DFT results

Pt5Ni4, (001) film, about 8 Å thick ({210} on the underlying cubic axes), with Au for the outermost Ni / PBEsol+DMFT / largest paramagnetic-state d-shell local moment at long times: 0.392 Bohr magnetons / max. instantaneous d moment: 1.048 Bohr magnetons / m*/m_band: 1.361
BaMo₃Te₃ (space group #176) / HSE06 / DOS within ~0.4 eV of E_F: 0.336 states/eV per atom
Mg₂CdSe₃ (space group #9) / r2SCAN / lattice parameter a: 7.355 angstrom / unit-cell edge length b: 12.74 angstrom / c-axis lattice parameter: 7.360 angstrom
BaSrSn2Zn2Sb4 (space group Cm) / OFR2 / DOS within ~0.4 eV of E_F: 0.140 states/eV per atom
Hf₂V₂C₃N (space group #47), neutral H interstitial, 32-atom cell, μ_i = μ_i(pure element) / r²SCAN+SOC / energy of formation: 1.28 eV
PtCuZn3Sn2 (space group P63/mmc), Bi substituting for Sn, 1 in 12 / r²SCAN+SOC (remark: doubtful: it includes the strain energy of another functional's geometry) / energy of substitution: 0.86 eV
Ta₁₂Sn₃Au (space group #202) / HSE06 / DOS within ~0.4 eV of E_F: 0.808 states/eV per atom / mixing energy relative to Ta₃Sn and Ta₃Au in the Pm3̄n structure: 19.65 meV per atom
MgLa₂CoC (space group #123), Si incorporated on the C sublattice, 1 out of 6 / PBEsol / energy of substitution: 0.24 eV
molybdenum disilicide, (101)-cut slab, approximately 12 Å thick / PBEsol / lattice parameter a: 3.190 angstrom / unit-cell edge length b: 8.447 angstrom / nearest-neighbor distance averaged over all atoms: 2.546 angstrom / thickness excluding van der Waals radii: 10.52 angstrom
cubic potassium hexabromoiridate(IV) / HSE06 / computed energy band gap: 0.00 eV
SnGeSe₃ (space group #14), two-dimensional (2D) nanosheet, 2L / rVV10 / energy of cleavage: 0.49 J m-2
Cd5S2Se3 (space group I-4m2), (100) surface, 6.3 Å film / r²SCAN+D3(BJ) / surface energy σ: 0.55 J m-2